BaLa2FeS5 in I4/mcm, neutral iron-site vacancy, 36-atom supercell by r²SCAN => M_tot per cell 14 μB, max. atomic spin moment m_s 3.595 μB
Zr2RuZn in P4/mmm, iridium substitutional on ruthenium, 1 out of 8 by HSE => average DOS within approximately ±0.4 eV of the Fermi level 0.346 states/eV per atom
ScAsTe, slab cut parallel to the (010) plane, thickness ≈ 8 Å, indices referred to the ordered cell, Sb substituted for the outermost As by HSE => calculated band gap 0.00 eV
BaMg2N2O8 in P-3 by r²SCAN => calculated band gap 5.21 eV
BaGd2PdO5 in P4/mbm, (1 0 1) facet, 4.4-Å-thick slab by r²SCAN => max. atomic spin moment m_s 6.907 μB
Pt2NiCu5 in Pbam, neutral nickel on the copper site (site 3 of 3), 32-atom supercell by r2SCAN+rVV10 => average DOS within approximately ±0.4 eV of the Fermi level 0.773 states/eV per atom
Heusler MnCu2In, (1 1 0) facet, 4.3-Å-thick slab by HSE => magnetic moment per atom 1.19 μB/atom
vesignieite (BaH2Cu3V2O10) in C2/m, neutral vanadium on the copper site (2-fold site), 36-atom supercell by HSE (remark: not the ground state; doubtful: differences from other cells or methods may come from unequal k-meshes, smearings or other settings) => max. atomic spin moment m_s 1.826 μB
Ti2Nb2In in C2/m by GGA-PBEsol => average DOS within approximately ±0.2 eV of the Fermi level 1.083 states/eV per atom, Hill shear modulus 46.40 GPa, Young's modulus (Voigt–Reuss–Hill average) 124.3 GPa, Poisson's ratio ν_H in the Hill approximation 0.340, polycrystalline P-wave velocity 5.086 km/s, transverse sound velocity v_t of the polycrystalline aggregate 2.505 km/s
Ba4Bi2O in I4mm, (100) surface, 7.8 Å film by r²SCAN => surface formation energy 0.64 J/m^2
B-Ta2O5 in C2/c, (0 0 1) facet, 13.4-Å-thick slab by HSE => ionization potential (IP) 9.55 eV
Y5InGa2 in I4/mcm, neutral oxygen in an interstitial position, supercell size: 32 atoms, reference: pure elements by MACE-MPA-0 (machine-learned potential) => E_f -6.08 eV
CaBi2O4 in R-3m, sheet, 1 layer by DFT-LDA => formation energy -1.87 eV per atom
Hf3ZrRh2 in P4/mmm by r²SCAN => average DOS within approximately ±0.2 eV of the Fermi level 0.726 states/eV per atom
LuTaO4 in P2_1/c, neutral native tantalum interstitial, supercell size: 48 atoms, reference: pure elements by GGA-PBEsol => E_f 4.69 eV
CoNiCu6 in P3m1, (11-20) facet, 3.7-Å-thick slab by r²SCAN => magnetic moment per atom 0.32 μB/atom
SrTcO3 in C2/m, Bi substituting for Tc, 1 in 6 by SevenNet-0 (machine-learned potential) => substitutional energy 1.31 eV
FePd3Cu in Cmcm, (1 0 0) facet, 3.9-Å-thick slab by HISS => workfunction 4.73 eV
MgTa2O6 in P42/mnm, Sb substituting for Ta, 1 in 8 by GGA-PBEsol => substitutional energy 5.13 eV
Cd2HgZnS4 in Pmm2, neutral mercury on the zinc site, 32-atom supercell by HSE => calculated largest gap near E_F 1.639 eV, calculated energy gap between occupied and unoccupied states 1.639 eV
Pd3NiSe4 in P42/m, neutral Ni interstitial, 32-atom cell by v2-sregTM (remark: doubtful: the average over energy may be far from the value at the Fermi level itself, and can even change the other way) => average DOS within approximately ±0.4 eV of the Fermi level 0.395 states/eV per atom
SrHN in Cmcm, (1 1 0) facet, 12.0-Å-thick slab by HSE => electron affinity χ 1.35 eV
MgSn3O4 in C2/m by rVV10 => electron effective mass m* 0.67 m_0
CdI2-type SiS2 by HSE => calculated largest gap near E_F 2.224 eV, calculated energy gap between occupied and unoccupied states 2.224 eV
CuPbAsO4 in P-1, neutral oxygen-site vacancy (site 1 of 4), 28-atom supercell by HSE => calculated largest gap near E_F 3.108 eV, calculated energy gap between occupied and unoccupied states 3.108 eV
Hf2NiZnN in P4/nmm, (1 0 0) facet, 10.2-Å-thick slab by r2SCAN+SOC => average DOS within approximately ±0.2 eV of the Fermi level 0.487 states/eV per atom
Ta2Mo5 in R-3m by EAM (force field) => C44 103.8 GPa, Poisson's ratio ν_H in the Hill approximation 0.311, polycrystalline P-wave velocity 5.566 km/s, transverse sound velocity v_t of the polycrystalline aggregate 2.913 km/s, Θ_D (elastic) 383.3 K
Ti4GaS8 in F-43m by DFT-LDA => average DOS within approximately ±0.4 eV of the Fermi level 0.660 states/eV per atom
CrMn2Si in Fm-3m, (110) surface, 7.8 Å film by r²SCAN (remark: doubtful: it includes the strain energy of another functional's geometry) => surface formation energy 1.85 J/m^2
CsIn5S8 in C2/m by r²SCAN => lattice parameter a 19.19 angstrom, lattice constant b 3.890 angstrom, lattice constant c 9.391 angstrom
MoSeTe in Imm2, sulfur substitutional on selenium (site 2 of 2), 1 out of 8 by PET-OMat-S (machine-learned potential) (remark: doubtful: it includes the strain energy of another functional's geometry) => substitutional energy -0.30 eV
CaNb2Ru3 in P4/mmm by r²SCAN => average DOS within approximately ±0.4 eV of the Fermi level 0.574 states/eV per atom